First-principles data

Calculations on the neutral V_Sn defect (next to 1 Se and 5 Te) in Sn2Ge4SeTe5 (space group No. 1) (vs. pure elements, 24 atoms/cell) with hybrid DFT (HSE06) (remark: doubtful: it includes the strain energy of another functional's geometry) yield a formation energy of 0.42 eV.
With PET-OMat-S (machine-learned potential), we obtain for a neutral As interstitial in La2Ir4InAs3 (space group P-4m2) (30-atom cell, from the pure elements) a formation energy of 1.14 eV.